Compound & Case & Functional & Remark & Result \\
\hline
elementary step CH2C(O)O* + O* → CHC(O)O* + OH* on Ru(10-11) & - & harmonic transition-state theory on RPBE//rev-vdW-DF2 & - & log10 of the forward rate constant in s⁻¹ (200 °C, per site at unit coverages) -0.7; log10 of the forward rate constant in s⁻¹ (300 °C, per site at unit coverages) 1.8; log10 of the forward rate constant in s⁻¹ (400 °C, per site at unit coverages) 3.6; log10 of the backward rate constant in s⁻¹ (300 °C, per site at unit coverages) 5.4 \\
dissociation of adsorbed MoCl into adsorbed Mo and Cl on Mo(110) with 23.2 preadsorbed B atoms per nm² & slab area 1.12 × 10⁻¹⁴ cm² per cell & harmonic transition-state theory on optB88-vdW//rev-vdW-DF2 & the same calculation in rev-vdW-DF2 missed its lab check on clean surfaces' barriers & log10 of the forward rate constant in s⁻¹ (200 °C) -8.1; log10 of the forward rate constant in s⁻¹ (300 °C) -4.5; log10 of the forward rate constant in s⁻¹ (400 °C) -2.1; log10 of the backward rate constant in s⁻¹ (300 °C, per site at unit coverages) 8.7 \\